Q: What does DFT-r2SCAN give for Y$_{2}$Rh$_{3}$IrSi$_{4}$ (space group P$\bar{4}$m2, #115)?
A: The average net Bader charge per Y atom is 1.80 e, the average net Bader charge per Rh atom is -1.46 e, the average net Bader charge per Ir atom is -1.70 e and the average net Bader charge per Si atom is 0.62 e.

Q: What does DFT-r2SCAN give for Ta$_{2}$NbB$_{6}$ (space group P6/mmm, #191)?
A: The calculated bandgap is 0.00 eV.

Q: What does DFT-r2SCAN give for CaAg4ZnIn2 (space group R-3m) (remark: metallic, and in good metals electrons carry most of the heat)?
A: The ratio of bulk modulus to shear modulus is 4.73, the longitudinal wave velocity is 3.04 km/s, the transverse wave speed c$_{T}$ is 1.23 km/s, the Debye velocity is 1.40 km/s, the Debye temp. is 152 K and the theoretical minimum κ$_{L}$ is 0.41 W m-1 K-1.

Task: estimate the DFT-r2SCAN result for Y3Mg3Ir2Pd (space group P-62m).
Answer: PDOS(E$_{F}$) of yttrium 4d orbitals per eV per atom of Y 0.86, PDOS(E$_{F}$) of iridium 5d orbitals per eV per atom of Ir 0.38 and PDOS(E$_{F}$) of palladium 4d orbitals per eV per atom of Pd 0.10

Q: What does r2SCAN+rVV10 give for C$_{14}$H$_{15}$ClN$_{2}$ (space group P2$_{1}$, #4)?
A: The conduction-band density-of-states effective mass is 13 m_0, the conduction band effective density of states N$_{c}$ at 300 K is 1.2e+21 cm⁻³, the energy separation to the next conduction band is 0.00 eV, the m$_{h}$ is 8.1 m_0, the hole DOS effective mass is 6.0 m_0 and the valence band effective density of states N$_{v}$ at 300 K is 3.7e+20 cm⁻³.

Q: What does DFT-r2SCAN give for Nb$_{2}$RhTe$_{4}$ (space group C2/m, #12)?
A: The absorptive part ε$_{2}$ of the interband dielectric function averaged from 800 to 2500 nm is 22.

Q: What does r2SCAN+rVV10 give for RbAcSe$_{2}$ (space group R$\bar{3}$m, #166)?
A: The in-plane electron effective mass m*$_{ab}$ is 0.53 m_0 and the electron mass parallel to the c-axis is 0.62 m_0.

Q: What does DFT-r2SCAN give for SrLaAgSn (space group F$\bar{4}$3m, #216)?
A: The La–Ag nearest-neighbor distance is 3.40 Å, the Sr–Ag nearest-neighbor distance is 3.40 Å and the Sr–Sn nearest-neighbor distance is 3.40 Å.

Task: estimate the DFT-r2SCAN result for Y$_{3}$Rh$_{3}$InSn$_{2}$ (space group Amm2, #38).
Answer: stiffness matrix element C$_{44}$ 28.3 GPa, stiffness matrix element C$_{55}$ 55.1 GPa and stiffness matrix element C$_{66}$ 52.3 GPa

Task: estimate the DFT-r2SCAN result for Fe$_{4}$Co$_{3}$ (space group R3m, #160).
Answer: total magnetic moment per atom 2.36 μB/atom

Task: estimate the DFT-r2SCAN result for Zr$_{8}$Pt$_{3}$Ag (space group P4/mmm, #123) (remark: metallic, and in good metals electrons carry most of the heat).
Answer: ratio of bulk modulus to shear modulus 2.47, longitudinal wave velocity 4.62 km/s, transverse wave speed c$_{T}$ 2.37 km/s, Debye velocity 2.66 km/s, Debye temp. 290 K and theoretical minimum κ$_{L}$ 0.70 W m-1 K-1

Q: What does DFT-r2SCAN give for Y$_{2}$Zn$_{5}$Ga$_{3}$ (space group Ibam, #72)?
A: The number of electrons in occupied 4p states per Ga atom is 3.1 and the gallium 4p band centre (filled states only, Fermi level at zero) is -2.93 eV.

Q: What does DFT-r2SCAN give for Y$_{3}$SeO$_{7}$ (space group C222$_{1}$, #20)?
A: The resistivity × MFP, worst axis is 229 ×10⁻¹⁶ Ω m².

Q: What does DFT-r2SCAN give for Na$_{4}$(O$_{2}$)F$_{6}$ (space group P$\bar{1}$, #2)?
A: The hole mass m$_{h}$ at 8° off the b-axis is 10 m_0 and the hole eff. mass (8° from bc-plane normal) is 49 m_0.

Q: What does DFT-r2SCAN give for Bi2O2S (space group P-3m1)?
A: The slope of E$_{g}$ versus pressure is 0.9 meV/GPa, the calculated bandgap volume deformation potential α$_{V}$ is -0.09 eV, the calculated V(∂E$_{g}$^dir/∂V) is -0.82 eV and the bulk modulus (K) is 105 GPa.

Q: What does DFT-r2SCAN give for Li3Sc2US6 (space group C2/m)?
A: The magnetic moment on the scandium atom is 0.09 μ_B and the magnetic moment on the uranium atom is 2.39 μ_B.

Task: estimate the r2SCAN+rVV10 shifted to the HSE06 gap result for Na$_{3}$BiPu$_{2}$Te$_{6}$ (space group C2/m, #12).
Answer: calculated onset energy in excess of the band gap E$_{g}$ 0.31 eV, energy at which direct absorption first reaches 10 per micrometre 3.17 eV, α at 589 nm (direct transitions only) 0.65 per μm and ideal solar cell efficiency for a 0.5 μm thick absorber with direct absorption only 16.9 %

Task: estimate the DFT-r2SCAN result for Na$_{2}$HgPb (space group Cmcm, #63).
Answer: calculated band gap with SOC 0.00 eV

Task: estimate the DFT-r2SCAN result for Hf$_{4}$SiC$_{2}$P (space group P$\bar{6}$m2, #187).
Answer: reflectance dip wavelength 400 nm and reflectance at the local minimum of the reflection spectrum 41 %

Task: estimate the r2SCAN+rVV10 result for Ta$_{2}$VS$_{6}$ (space group C2/m, #12).
Answer: total magnetic moment per atom 0.00 μB/atom

Q: What does DFT-r2SCAN give for MgVRhIr (space group P4mm, #99)?
A: The reflectance dip wavelength is 450 nm and the reflectance at the local minimum of the reflection spectrum is 54 %.

Task: estimate the DFT-HSE06 result for TlPdGaF$_{6}$ (space group P312, #149).
Answer: calculated E$_{g}$^dir 3.80 eV

Q: What does DFT-r2SCAN give for Ni$_{3}$Au$_{2}$Zn$_{4}$ (space group C2/m, #12)?
A: The absorptive part ε$_{2}$ of the interband dielectric function averaged from 800 to 2500 nm is 32.

Task: estimate the DFT-r2SCAN result for Er4(Te4O10)(SO4)4 (space group P-1).
Answer: bulk modulus 27 GPa